Computed values

* single Au adatom at a close-packed step of Ir(100): transition-state theory on RPBE with r2SCAN+rVV10's prefactor (remark: the same calculation in r2SCAN+rVV10 missed its lab check on barriers) ledge-diffusion hop rate per path along the step bottom at 25 °C 1.1e+07 s⁻¹, ledge-diffusion hop rate per path along the step bottom at 100 °C 1.3e+08 s⁻¹, ledge-diffusion hop rate per path along the step bottom at 250 °C 2.3e+09 s⁻¹, ledge-diffusion hop rate per path along the step bottom at 400 °C 1.1e+10 s⁻¹
* amorphous In-Ga oxide (In:Ga = 1:1), O atom (bonded to 2 In and 1 Ga; 3.16 Å from the defect) at an O vacancy (charge +2; the missing O was bonded to 4 In; nearest metals In at 2.1 Å, In at 2.2 Å, In at 2.2 Å, In at 2.2 Å and Ga at 3.4 Å): r2SCAN meta-GGA (remark: not checked against measurements; a learned potential made the glass; without the cell's charged background, about 0.2 eV higher per unit of positive charge; with the core hole its sign may differ) O 1s binding energy shift in the initial-state approximation, relative to the O mean in the pristine film 0.09 eV, change in the atom's initial-state O 1s binding energy on introducing the defect 0.21 eV
* beta-Ga₂O₃ in C2/m, vacancy–hydrogen defect pair (v_{Ga}–Hᵢ), on the Ga site with 4 O neighbours at a mean 1.84 Å, net spin 2 μB at charge 0 and 1 μB at charge -1, in a metastable form at charge 0: HISS (remark: one charge is never the lowest (negative U); the spin is unsure; the host also self-traps holes; such barriers missed their lab check, and real ones can be far lower) Marcus barrier height for hole trapping at the defect with charge -1 0.00 eV
* first intermediate in the aqueous cleavage of the Ge-H bond of GeH2(GeH3)-H (a cluster model of germanium) by NH2O⁻, 3 further explicit waters, etchant at 1 mol/L, associative path; at this point: adduct: ωB97M-V/SMD//B3LYP-D4 Ge–H(leaving group) Wiberg bond index 0.76, q_IAO(central Ge) 0.39 e, intrinsic atomic orbital (IAO) charge of the departing hydrogen -0.26 e, Ge–O Wiberg index for the newly created bond 0.27
* hydroxylated α-cristobalite SiO₂(101) (single silanols, 4.9 OH/nm²), loss peak (mostly the O-H stretch of weakly hydrogen-bonded OH bonded to Si; the lower in wavenumber of 2 such) in the infrared difference spectrum (after less before, reacting groups only, field normal to the surface, 20 cm-1 line width) of the step O-H* + SiMe2(NMe2)2 → O-SiMe2(NMe2)* + HNMe2, 1.6 nm² cell: r2SCAN+rVV10 (remark: not checked against measurements; the product may have lower forms) loss of infrared intensity per cell, expressed as that of a single line of equal height 30 km/mol
* one H2O molecule on free-standing graphene with a 16-atom hole (four rings, fused as in pyrene) whose 10 rim atoms each carry one F, in its physisorption well: rev-vdW-DF2 on r2SCAN+rVV10 geometries (remark: the spin state depends on the k-mesh) total spin magnetic moment 0.00 μ_B
* aqueous [TeO(HO2)(OH)2]⁻, seesaw, singlet, ligand bound by 1 O, protonated at O; ligand, in any protonation state: peroxide: B3LYP-D4/C-PCM with no outer waters largest harmonic wavenumber 3750 1/cm
* baddeleyite (ZrO₂), calcium–vacancy defect pair (CaZr–VO), charge -1, spin 1/2, on the O site with 3 Zr at a mean 2.09 Å, about C1 symmetry, nucleus: O with 3 Zr at 2.09 to 2.26 Å and 1 Ca at 2.34 Å, 4.54 Å from the atom with the most spin: HSE06 hybrid DFT isotropic hyperfine parameter a for ¹⁷O -4.42 MHz, ¹⁷O anisotropic HFCC A_aniso (A∥ = A_iso + 2A_aniso) -2.97 MHz, e²qQ/h for ¹⁷O 1.85 MHz, η_EFG 0.12, site spin magnetisation (Voronoi-cell integration) 0.036 electrons, l = 0 projected spin population in the atom's PAW sphere 0.001 electrons
* magnesium- and silicon-codoped wurtzite AlN, with 16.7% and 16.7% of cation sites occupied, respectively, (0001) film at -1% biaxial strain, one quasi-random Al32Mg8Si8N48 cell, lowest unconstrained path found for polarization reversal in 48 formula units: HSE06 on r2SCAN+rVV10 geometries (remark: not checked against measurements) transition-state energy for polarization switching, relative to the initial polar state 86.1 meV per formula unit
* IrSi in Pnma, argon interstitial (Arᵢ), most stable site, Ar next to 4 Ir and 5 Si, host Si/Ir displaced off the lattice sites, Ar taken from Ar gas: r2SCAN meta-GGA (remark: not checked against measurements; the small cell strains the interstitial, raising its energy) energy of solution ΔE_sol (ZPE not included) 8.05 eV, solution energy E_sol including zero-point energy 8.09 eV
* HfZrO₄ in Pc, chromium atom occupying a hafnium lattice site (CrHf), polar orthorhombic phase, Hf and Zr in alternate (001) planes, charge -2, spin 2, about C1 symmetry, nucleus: O with 1 Hf at 2.04 Å and 2 Zr at 2.04 to 2.14 Å, 2.66 Å from the atom with the most spin: PBEsol on HSE06 geometries isotropic hyperfine parameter a for ¹⁷O -6.09 MHz, ¹⁷O anisotropic HFCC A_aniso (A∥ = A_iso + 2A_aniso) -0.71 MHz, e²qQ/h for ¹⁷O 0.86 MHz, site spin magnetisation (Voronoi-cell integration) 0.030 electrons
* Cu in Fm-3m, solute Pb on the (111) surface, unreconstructed, with the B step (close-packed, with a triangular microfacet), on the vicinal (332) surface with terraces 11.7 Å wide, one Pb per 7.6 Å of step, with Pb in place of a top-layer Cu atom in the terrace's middle: GGA-PBEsol (remark: converged only to about 0.04 eV) work function minus that of the bare surface -0.15 eV
* pristine Cu₂O (111) facet, C atom (bonded to 3 H and N; one of 6 alike) of intact adsorbed HfCp(NMe2)3, coverage 0.81 per nm²: r2SCAN on r2SCAN+rVV10 geometries (remark: another termination may be more stable; the surface is metastable, as it has a lower form; partly dissociated, with a bond stretched by over 18%) net Bader charge of the carbon atom in the ground state 0.30 e, Bader atomic charge q(C) in the core-hole final state, hole charge counted -0.81 e, adsorbate's uptake of Bader electrons in response to core ionisation (overstates the charge transfer) 0.19, full span of initial-state C 1s XPS shifts within the set of like atoms (highest − lowest) 0.33 eV
* an extra Mo atom in amorphous MgSiO3, charge +2, Fermi level at mid-gap, mean over cells' lowest sites: HSE06 on r2SCAN geometries (remark: not checked against measurements; a learned potential made the glass; the glass settled further in some cells) solution energy with a gas-phase Mo atom as reference -2.91 eV
* Zn-Te bond-breaking step in wet etching of ZnTe (modeled by the Zn(OH)(H₂O)₂-TeH cluster) by liquid water, 3 further explicit waters, in pure water, hydrolysis: ωB97M-V/SMD//B3LYP-D4 (remark: this method missed its lab check; includes the metal's uptake of water; the metal may hold too few waters) relative Gibbs energy of the pre-reactive complex (25 °C, separated reactants as zero) -4.2 kJ mol⁻¹, G_rel of the product complex (25 °C, reference: infinitely separated reactants) 30.1 kJ mol⁻¹
* amorphous HfO₂ surface at a coverage of 6.7 F atoms per nm², surface Hf atom (bonded to 3 O and 3 F, and to O of the adsorbate; 2.6 Å below the adsorbate-free surface's top heavy atom) beside intact adsorbed HCOOH, coverage 0.84 per nm²: HSE06 ΔSCF on r2SCAN+rVV10 geometries (remark: its lab check passed, but had no case like this; one small patch, and a learned potential made the glass; the surface is metastable, as it has a lower form; its calibration, in a metal, may not carry over; at best metastable, as a reacted form is lower; a bond of the surface opens; less sure for a transition metal in a compound) Hf 4f7/2 BE (vs. E_vac of the adsorbate-free surface, one-point calibration to experiment) 22.57 eV
* tetragonal (P42/nmc) HfO2 with In on 6.25% of the cation sites and compensating vacancies on 1.56% of the O sites, clamped to the polar phase's (001) plane at 0% biaxial strain, in its own lowest orientation, one quasi-random Hf30In2O63 cell: GGA-PBEsol (remark: the same calculation in r2SCAN+rVV10 missed its lab check; the tetragonal cell is distorted, and is tetragonal only on average) relative energy (polar Pca2_1 film = 0) 47.7 meV per formula unit
* polar Pca2₁ Hf₀.₅Zr₀.₅O₂ with cation-site fractions of 12.5% La and 6.25% W, stress-free, one quasi-random Hf13Zr13La4W2O64 cell, uniform polarization reversal through the tetragonal structure: r2SCAN+rVV10 average displacement of the anions with respect to the cations 0.453 Å, effective charge of an anion over its travel -1.94 e
* H/Si₀.₅Ge₀.₅(100)-(2×1) at a coverage of one H on each dimer atom, etch step (*Ge)(*Si)(*SiH)GeF + HF(g) + H2O(g) → (*Ge)(*SiH)GeF2 + *SiH + H2O(g) (HF breaking the Ge-Si back bond, with H2O as the proton's relay), at the Ge that starts bonded to F at 1.77, Si at 2.40, Si at 2.47 and Ge at 2.44 Å, whose 2.40 Å bond breaks, 1.22 nm² cell: r2SCAN+rVV10 (remark: one random arrangement of the alloy) μ_⊥(TS) − μ_⊥(initial surface) per cell, positive toward the vacuum 0.10 e Å, Hirshfeld charge on the reacting Si atom at the transition state -0.06 e, Hirshfeld charge on the reacting Ge atom at the transition state 0.28 e, Hirshfeld charge on the reacting F atom at the transition state -0.20 e, Hirshfeld charge on the reacting O atom at the transition state -0.12 e, change in supercell dipole along the outward surface normal, from the pre-reaction surface to the post-reaction surface free of gaseous products -0.16 e Å
* NH₂NH(ads) on C₆H₆-precovered Mo(321) with a C₆H₆ areal density of 1.2 × 10^14 cm⁻², 1.67 nm² cell: optB88-vdW//rev-vdW-DF2 (remark: the same calculation in rev-vdW-DF2 missed its lab check on clean surfaces; the clean surface's cell may differ in width) weakening of adsorption relative to the clean surface (positive if weaker) 0.13 eV
* RuAl in Pm-3m, randomly distributed Al vacancies, 6.1 per 100 lattice sites, or 12% of the Al sites, begun with parallel moments, atoms at rest, averaged over directions, two spin channels in parallel: LDA + Kubo-Greenwood on PBEsol geometries (remark: spin mixing could raise it; relaxed without spin) residual (zero-temperature) resistivity 38.6 uOhm cm, residual resistivity per unit defect concentration 6.3 μΩ cm per % of sites
* SiHCl₂ adsorbed on the mixed cobalt/silicon-terminated (100) face of CoSi already covered with 3.4 CO species per square nanometer, 1.17 nm² cell: RPBE//rev-vdW-DF2 (remark: the same calculation in rev-vdW-DF2 missed its lab check on clean surfaces) formation energy relative to HCl(g), SiH₄(g) and H₂(g) -1.83 eV, weakening of adsorption relative to the clean surface (positive if weaker) 0.18 eV
* wurtzite AlN in P63mc, W on Al's site, net spin 4 μB at charge -1 and 5 μB at charge -2: HSE06 hybrid DFT (remark: the carrier changes its orbital on the way; such barriers missed their lab check, and real ones can be far lower) ΔE_b for electron capture, q = -1 (classical, from potential energy curves along the configuration coordinate) 0.09 eV, Marcus-theory energy barrier to electron capture, initial charge -1 0.08 eV
* GeSe in the amorphous state, reaction Ge-Ge + HCl → Ge-Cl + H-Ge of one molecule with one Ge-Ge bond, at one 2.58 Å bond picked for a low transition state, with the attacked Ge bonded to 3 Se and 1 Ge, and the leaving Ge to 1 Se and 2 Ge at angles of 93° and 97° to the bond: r2SCAN on r2SCAN+rVV10 geometries (remark: not checked against measurements; a learned potential made the glass) pre-reaction complex (PRC) formation energy from the free gas molecule and the empty glass host 0.61 eV
* reaction AlCl3* → AlCl2* + Cl* on Al-terminated γ-TiAl(110) precovered with 17.5 Al per nm², 1.37 nm² cell: harmonic transition-state theory on RPBE//rev-vdW-DF2 (remark: may be too fast, as any rise to the separated fragments isn't counted) log10 of the forward rate constant in s⁻¹ at 200 °C 10.3, log10 of the forward rate constant in s⁻¹ at 300 °C 10.7, log10 of the forward rate constant in s⁻¹ at 400 °C 11.0, log10 of the reactive sticking coefficient at 300 °C -0.1
* amorphous Ga-Zn oxide (Ga:Zn = 1:1), hydroxyl's H at interstitial H (charge -1; with two electrons trapped on metals): LAK on r2SCAN geometries (remark: such values missed their lab check, which had only other elements; a learned potential made the glass; some sites may ionize in a larger cell; most sites include a lasting rearrangement of the glass) ²H C_Q magnitude (mean of 33 sites) 0.232 MHz, min. absolute ²H QCC (C_Q, 33 sites) 0.103 MHz, highest absolute value of C_Q(²H) across 33 sites 0.315 MHz, 1σ variation over 33 sites in the unsigned ²H NMR quadrupolar coupling C_Q 0.052 MHz, mean magnitude of the ²H quadrupolar coupling constant C_Q over the 12 sites whose O is bonded to 1 Ga and 1 Zn 0.239 MHz, mean magnitude of the ²H quadrupolar coupling constant C_Q over the 8 sites whose O is bonded to 1 Ga and 2 Zn 0.211 MHz
* the reaction Al(CH3)3* + NiCl2* → Al(CH3)3Cl* + NiCl* on Al-terminated NiAl(100): r2SCAN+rVV10//rev-vdW-DF2 (remark: this method puts whole depositions too far uphill; a bond is so stretched that an adsorbate may be little more than its pieces) ΔE_rxn (species adsorbed separately) 0.16 eV
* boron diffusion along the coincidence-site-lattice interface between rhodium (111) and titanium-terminated TiN(111), matched at 16:13 surface cells, rotated by 13.9°, TiN strained by -0.4% and -0.4%: GGA-PBEsol (remark: the same calculation in r2SCAN missed its lab check; an idealized interface) excess energy of B on a substitutional site over the most favorable B configuration there 1.02 eV, energy penalty for interstitial occupancy by B relative to its most stable state there 0.00 eV
* Zn(C2H5)2 adsorbed on Pt(111): detailed balance with unit sticking on optB88-vdW//rev-vdW-DF2 (remark: the same calculation in rev-vdW-DF2 missed its lab check on binding energies; some starts fell apart, so it may be short-lived) log10 of the thermal desorption rate constant k_des in s⁻¹ at 200 °C -0.7, log10 of the thermal desorption rate constant k_des in s⁻¹ at 300 °C 2.2, log10 of the thermal desorption rate constant k_des in s⁻¹ at 400 °C 4.2
* germanium–germanium bond cleavage of Ge(OGeH₃)(GeH₃)₂–GeH₃ by OH⁻ in water, modelling germanium under its native oxide, 3 further explicit waters, etchant at 1 mol/L, direct path with no adduct: ωB97M-V/C-PCM//B3LYP-D4 (remark: this method missed its lab check; ωB97M-V's barriers for Ge and SiGe are far above those from measured etch rates) Gibbs free energy barrier at 25 °C (largest rise from the reactants or any preceding minimum) 76.1 kJ mol⁻¹, lg(k/s⁻¹) per bond from Eyring theory at 25 °C and c(etchant) = 1 mol/L -0.5
* Ru(0001), with a quarter layer of O in hcp hollows (2×2), band of the Pt-C stretch of CH bonded to two C and Pt (mixed with the skeletal bend at CH bonded to two C and Pt; one mode per cell) at the reacting site after the step Pt(MeCp)Me3 → C9H15Pt* + H* (Pt(MeCp)Me3 dissociates at a C-H bond of the ring's methyl), 1.0 nm² cell: GGA-PBEsol (remark: not checked against measurements; the product may have lower forms) surface-normal component of the infrared intensity per cell 0.6 km/mol
* HBr-adsorbed anatase TiO₂(001) (1.6 HBr/nm², initially bare), 1.28 nm² cell: r2SCAN+rVV10 (remark: a rebuilt layer, which a real surface needn't reach; the starting surface has a lower form) mean net atomic charge (Bader) of added Br with 1 Ti neighbors -0.57 e, r(Br-Ti), average bond length for added Br atoms bonded to 1 Ti 2.466 Å